DFT results

Q: What does CHGNet 0.3.0 (machine-learned potential) give for hexagonal CoLi8O6 [P63cm] (uniaxially strained by -1% along [0001])?
A: The volume per atom is 9.6 Å3/atom.

Task: estimate the DFT (PBEsol) result for a two-dimensional structure of S4Se2W3 (remark: doubtful).
Answer: E_vac − E_CBM 3.41 eV

Q: What does PET-MAD-S 1.6 (machine-learned potential) give for tetragonal CaIn2Si2 [P4mm] (+2% biaxial strain in (001), no Poisson relaxation)?
A: The elastic strain energy is 6.649 meV atom⁻¹ and the mean in-plane normal stress in the tension-positive convention is 1.801 GPa.

Task: estimate the HSE06@PBE result for monoclinic O4SiZr [P21].
Answer: theoretical minimum direct band gap 4.327 eV

Q: What does r2SCAN meta-GGA give for a two-dimensional structure of ordered Hf0.5Ti0.5S3 (strained -1% along both in-plane axes)?
A: The theoretical band gap is 0.74 eV.

Q: What does DFT (PBEsol) give for tetragonal GeO6Ru2Sr [P4/mmm] (at 2 GPa)?
A: The unit cell dimension a is 3.871 Å, the c-axis length is 7.736 Å, the mass density is 6.566 g/cc, the mean nearest-neighbor separation is 2.087 Å and the average nearest-neighbor distance at the 6-coordinate Ru site is 1.935 Å.

Task: estimate the GFN1-xTB (tight binding) result for fluorite-type CoSi2 (uniaxially strained by +3% along [111], zero transverse strain).
Answer: minimum optical phonon frequency ω_min at the Γ point (imaginary modes negative) 272.9 cm⁻¹

Task: estimate the DFT (PBEsol) result for orthorhombic CoInNiZr2 [Cmmm].
Answer: near-Fermi-level density of states (DOS, window half-width ≈ 0.2 eV) 0.707 states/eV per atom